We ran r²SCAN on AgAsS in Pnma, no. 62 (at 300 K) and found that its median free path (heat carriers) is 7.7 nm, its median speed (heat carriers) is 1.6 km/s and its median lifetime (heat carriers) is 4.9 ps.
We ran r²SCAN+U on FeRuO4 in P21/c (at 300 K) and found that its frequency below which heat is carried in 100 nm grains (50%) is 116 cm-1 and its frequency below which heat is carried in 100 nm grains (90%) is 238 cm-1.
We ran r²SCAN on KPr(SO₄)₂ in P1̄, no. 2 and found that its highest phonon frequency is 1257 cm-1, its highest longitudinal phonon frequency at gamma is 1257 cm-1, its mean phonon frequency is 476 cm-1, its Debye temperature of the mean phonon frequency is 913 K, its widest phonon gap is 328 cm-1 and its zero point energy is 88.5 meV/atom.
We ran r²SCAN on Cu₂Ge₃O₈ in C2/m, no. 12 (at 600 K) and found that its frequency below which heat is carried (50%) is 76 cm-1 and its frequency below which heat is carried (90%) is 229 cm-1.
We ran r²SCAN on FeGa₂S₄ (iron gallium sulfide) in I4̄2m, no. 121 (at 300 K) and found that its median free path (heat carriers) is 150 nm, its median speed (heat carriers) is 2.7 km/s and its median lifetime (heat carriers) is 49 ps.
We ran r²SCAN on Ca₄Bi₆O₁₃ (calcium bismuth oxide) in Amm2, no. 38 and found that its isochoric specific heat at 298 K is 0.300 J/(g K).
When Cu3PO4 in I-42m is calculated with HSE06+SOC, the undoped carriers of each sign (900 K) is 9.2e+16 per cm³.
We ran r²SCAN+SOC on electrons in Ba3SrSn2O6 in P-3m1 and found that its highest power factor over relaxation time (with a coefficient of at least 100 microvolt per K, 300 K) is 7.1 ×10¹⁰ W/(m K² s).